Simulation summary

Crystal & Case & Theory & Remark & Result \\
\hline
O-for-Bi substitution in a freestanding monolayer of BiOCl & - & HSE & such sites, shapes and spins missed their lab check & net spin moment (charge +2) 1 μB; net spin moment (charge +1) 0.0 μB; net spin moment (charge 0) 1 μB; net spin moment (charge -1) 2 μB; net spin moment (charge -2) 1 μB \\
Al-for-Si substitution at an undercoordinated Si site (three Si–N back bonds, one dangling bond) near the interface in SiO$_2$-capped Si$_3$N$_4$ & at a depth of 2.0 Å in amorphous Si$_3$N$_4$ from interface 1 & HSE & one site in one model & net spin moment (charge state -2) 0.00 μB; length of the Al atom's shortest bond, to N (charge state -2) 1.755 Å; intrinsic atomic orbital (IAO) charge of the Al atom (charge state -2) 1.25 e \\
added potassium atom in amorphous SiOₓ at x = 1.5 & charge state +1, averaged over the lowest-energy site in each cell & r²SCAN & the glass is a bond-switching model & net spin moment 0 μB \\
oxygen vacancy (V_O) close to the interface between amorphous Al$_2$O$_3$ and amorphous InGaZnO$_4$ & site with 1 Ga, 2 In and 1 Zn neighbors in amorphous InGaZnO$_4$, 2.5 Å away from interface 2 & HSE & one site in one model & net spin moment (charge state 0) 0.00 μB; shortest distance across the vacancy, Ga-In (charge state 0) 2.69 Å \\
interstitial hydrogen near the GeO$_2$/Ge(001) heterointerface & site in a-GeO$_2$ at 1.7 Å from interface no. 1, bound to 1 O in the +1 state and to 1 H in the -1 state & HSE & one site in one model; its rebonding leaves an atom further out short of a bond; the defect moves or rebonds away from this site; its depth differs with its charge & net spin moment (charge state -1) 0.00 μB; length of the H atom's shortest bond, to H (charge state -1) 0.744 Å; intrinsic atomic orbital (IAO) charge of the H atom (charge state -1) -0.02 e \\
oxygen vacancy (V_O) close to the interface between amorphous HfO$_2$ and amorphous In$_3$GaZn$_2$O$_8$ & 2.8 Å from interface 2 in a-In$_3$GaZn$_2$O$_8$, coordinated by 3 In and 1 Zn & HSE & one site in one model & net spin moment (charge state +1) 1 μB; shortest distance across the vacancy, In-In (charge state +1) 3.19 Å; largest Hirshfeld spin of one atom, on In (charge state +1) 0.25 μB \\
O vacancy near the SiO$_2$/Si$_{0.5}$Ge$_{0.5}$(001) interface, with Si$_{0.5}$Ge$_{0.5}$ strained to Si & within a-SiO$_2$, 2.1 Å beyond interface 2, first shell of 2 Si & HSE & one site in one model & net spin moment (charge state 0) 0.00 μB; shortest distance across the vacancy, Si-Si (charge state 0) 2.56 Å \\
F adatom adsorbed above the outer Se atomic plane of free-standing monolayer Janus 2H-MoSSe & - & HSE & such sites, shapes and spins missed their lab check & net spin moment (charge +1) 0.0 μB; distance from the F atom to its nearest neighbour, Se (charge +1) 1.74 Å; height of the F atom above the sheet's outer atomic plane (charge +1) 1.49 Å; Bader charge of the F atom (charge +1) -0.60 e; net spin moment (charge 0) 1 μB; distance from the F atom to its nearest neighbour, Se (charge 0) 1.96 Å \\
an O vacancy with added NH near the interface of amorphous SiO2 on amorphous InGaZnO4 & 6.4 Å into the amorphous InGaZnO4 from interface 1 & HSE & one site in one model; the passivant doesn't stay bonded at the defect & net spin moment (charge state +4) 2 μB; largest Hirshfeld spin of one atom, on N (charge state +4) 0.98 μB \\
Ta_W in free-standing monolayer Janus 2H-WSSe & - & HSE & the spin is unsure; such sites, shapes and spins missed their lab check & net spin moment (charge +1) 2 μB \\
oxygen vacancy (V_O) close to the interface between amorphous HfO$_2$ and amorphous InGa$_3$Zn$_2$O$_8$ & 0.9 Å from interface 2 in a-HfO$_2$, coordinated by 2 Hf and 1 Zn & HSE & one site in one model & net spin moment (charge state +1) 1 μB; shortest distance across the vacancy, Zn-Hf (charge state +1) 3.24 Å; largest Hirshfeld spin of one atom, on Zn (charge state +1) 0.33 μB \\
missing O atom with N added, near the boundary of amorphous Al$_2$O$_3$ on amorphous In$_3$GaZn$_2$O$_8$ & at a depth of 6.7 Å in amorphous In$_3$GaZn$_2$O$_8$ from interface 2 & HSE & one site in one model & net spin moment (charge state +3) 2 μB; length of the N atom's shortest bond, to O (charge state +3) 1.222 Å; intrinsic atomic orbital (IAO) charge of the N atom (charge state +3) -0.18 e; largest Hirshfeld spin of one atom, on N (charge state +3) 1.01 μB \\
Au_S in free-standing monolayer 2H-WS$_2$ & - & HSE & such sites, shapes and spins missed their lab check & net spin moment (charge -1) 2 μB; distance from the Au atom to its nearest neighbour, W (charge -1) 2.74 Å; Bader charge of the Au atom (charge -1) -0.27 e \\
complex of Re_Mo and a nearby H adatom in unsupported monolayer 2H-MoTe$_2$ & - & HSE & the same atoms are lower as another defect; such sites, shapes and spins missed their lab check & net spin moment (charge +1) 1 μB; distance from the Re atom to its nearest neighbour, Te (charge +1) 2.65 Å; Bader charge of the Re atom (charge +1) 0.17 e; distance from the H atom to its nearest neighbour, Mo (charge +1) 1.73 Å; height of the H atom above the sheet's outer atomic plane (charge +1) 0.03 Å; Bader charge of the H atom (charge +1) -0.22 e \\
oxygen vacancy (V_O) close to the interface between amorphous HfO$_2$ and amorphous InGaZnO$_4$ & site with 1 Ga, 2 Hf and 1 Zn neighbors in amorphous HfO$_2$, 0.8 Å away from interface 1 & HSE & one site in one model & net spin moment (charge state 0) 0.00 μB; shortest distance across the vacancy, Ga-Zn (charge state 0) 2.45 Å \\
O vacancy with added 2 F near the interface of SiO2 on the polar faces of 4H-SiC & depth 0.9 Å from interface 1 into amorphous SiO$_2$, 4H-SiC Si face (0001) & HSE & one site in one model & net spin moment (charge state 0) 0.00 μB \\